First-principles data

Task: estimate the HSE06 on r2SCAN geometries result for hexagonal SiC (4H, P6₃mc) with 1.3×10²¹ Pb atoms/cm³ occupying 2.78% of the C positions (neutral dopants periodically arranged on hexagonal sites (4 Si neighbors, symmetry 3m), undoped lattice constants from r2SCAN, SOC omitted) (remark: not checked against measurements; another form is close in energy, and other methods may prefer it; other states lie between the host-like edges).
Answer: computed minimum filled-to-empty band gap E_gap of the doped material across the Brillouin-zone sampling points 1.416 eV

Task: estimate the HSE06 on r2SCAN geometries result for 4H-SiC (P63mc) with Ti on 6.25% of the Si sites (3.0×10²¹ cm⁻³) (periodic array of neutral dopants, site beside 4 C (quasi-cubic), at the undoped r2SCAN lattice, site symmetry 3m, no spin-orbit coupling) (remark: not checked against measurements; another form is close in energy, and other methods may prefer it; other states lie between the host-like edges).
Answer: computed minimum filled-to-empty band gap E_gap of the doped material across the Brillouin-zone sampling points 3.176 eV

Q: What does HSE06 on r2SCAN geometries give for In2O3:P (Ia-3, 6.25% of In sites, [P] = 1.9×10²¹ cm⁻³) (ordered neutral dopants, site CN = 6 (O neighbors), undoped-host lattice (r2SCAN), site sym. 2, w/o SOC) (remark: not checked against measurements; the host is distorted throughout the cell; its carriers just fill a band of the ordered array, and might be free in a random alloy)?
A: The computed minimum filled-to-empty band gap E_gap of the doped material across the Brillouin-zone sampling points is 0.033 eV.

Task: estimate the TASK on r2SCAN+rVV10 geometries result for HfS2 (P-3m1) with Ta on 2.08% of the Hf sites (3.1×10²⁰ cm⁻³) (bulk layered crystal, periodic array of neutral dopants, at the undoped r2SCAN+rVV10 lattice, no spin-orbit coupling) (remark: not checked against measurements; other states lie between the host-like edges).
Answer: computed minimum filled-to-empty band gap E_gap of the doped material across the Brillouin-zone sampling points 0.300 eV